Simulation summary

Crystal; Case; Theory; Remark; e²qQ/h of ⁴⁵Sc [MHz]
ferroelectric orthorhombic hafnium oxide; Sc_{Hf}–V_{O} center, charge +2, spin 1/2, on the O site with 3 Hf at a mean 2.10 Å, about C1 symmetry, nucleus: Sc with 6 O at 2.05 to 2.26 Å, part of the defect, 2.26 Å from the atom with the most spin; DD-PBE0 on HSE06 geometries; "not checked against measurements; the electron may be partly the host's own; the sign means little, as η is near 1"; -32.6